Formula  Space group  Case  Method  Result
WZn3N4  P63mc  temperature: 300  r2SCAN meta-GGA  max. principal κL (300 K, BTE, r2SCAN) 45.42 W/(m K); directionally averaged lattice thermal conductivity κl at room temperature for a monoisotopic composition (Peierls–Boltzmann equation, r2SCAN) 43.81 W/(m K); proportion of heat-carrying phonon scattering due to four-phonon interactions in an r2SCAN BTE calculation at room temperature 9 %; r2SCAN BTE mean free path Λ50 at 50% thermal conductivity accumulation at room temperature 209.1 nm
Y3H2Te3  R-3m  -  r2SCAN+rVV10  ρ 6.17 g/cc; cohesion energy 4.49 eV atom⁻¹; DOS at the Fermi level 0.276 per eV per atom
SnPo  P-3m1  -  r2SCAN+rVV10  sliding energy barrier 2.03 meV/Å²
GaZnON  P3m1  -  r2SCAN, for one domain at 0 K  magnitude of the longitudinal piezoelectric coefficient d33 along c 5.4 pC/N
Zn2PdNb  Fm-3m  -  DFT-LDA  average volume per atom 14 Å³/atom
PbSrO2  P21/m  -  r2SCAN, of the electrons alone, at long wavelengths  optical anisotropy Δn 0.196; refractive index 2.136
beta-boron trioxide  Cmc21  -  r2SCAN meta-GGA  effective hole mass mh* along the direction of largest mass 5.10 mₑ; splitting between the top two valence bands at the VBM 0.26 eV; smallest vertical gap to the next band up among states near the conduction band edge 0.65 eV; closest approach in energy of the top valence band to the next lower band around the VBM 0.00 eV; magnitude of the exchange splitting of the conduction band edge 0.00 eV; energy separation between the VBM and the opposite-spin valence band edge 0.00 eV
NbMn2Ge  I4/mmm  -  r2SCAN meta-GGA  formation energy per atom -0.2 eV atom⁻¹
Tl2Li5  R-3m  -  r2SCAN meta-GGA  ρ 5.68 g/cc; formation energy with respect to competing phases -2 meV atom⁻¹; cohesion energy 1.99 eV atom⁻¹; DOS at the Fermi level 0.33 per eV per atom
Cs2TeSeS  Cc  -  r2SCAN+rVV10  average volume per atom 37 Å³/atom
LiBi  P4/mmm  -  r2SCAN, for the best-conducting or the mean polarisation  ħω_p of the lowest plasmon (most conductive polarisation or polarisation average) 4.02 eV
Al3AuY  I4mm  -  r2SCAN meta-GGA  ρ 6.28 g/cc; formation energy with respect to competing phases -20 meV atom⁻¹; cohesion energy 4.32 eV atom⁻¹; DOS at the Fermi level 0.24 per eV per atom
Zn4MgAs3Br  P63mc  -  r2SCAN meta-GGA  net magnetization 0.0 μB per atom
ammonium bromide phase IV  -  -  the Bethe-Salpeter equation (on r2SCAN's bands)  Eb^BSE (lowest singlet exciton) 0.545 eV; energy of the first bright exciton relative to the lowest singlet exciton 0.000 meV; total oscillator strength per unit volume of the lowest-energy bright exciton 6.69 per nm³
Al2GeI2  I-4m2  -  r2SCAN+rVV10  ρ 4.00 g/cc; formation energy with respect to competing phases 13 meV atom⁻¹; cohesion energy 3.27 eV atom⁻¹
ammonia gallane (Ga(NH3)H3)  P21/m  -  r2SCAN meta-GGA  main component Vzz of the gallium EFG tensor 15.85 10²¹ V/m²; field-gradient asymmetry (Vxx − Vyy)/Vzz at the Ga nucleus 0.13; ν_NQR(⁶⁹Ga) 32.86 MHz; Ga-69 QCC 65.55 MHz